| crystal | space group | system | theory | remark | adsorption energy for H₂O bound to a cationic metal or metalloid centre [eV] | E_ads(CO) − E_ads(H₂O) on a metal or metalloid ion [eV] |
|---|---|---|---|---|---|---|
| Ti₂O₃ | Immm | (130) facet, on: cation, u: Ti 3 | r2SCAN+U with 3 eV on Ti | with the H2O split | -0.98 | 0.31 |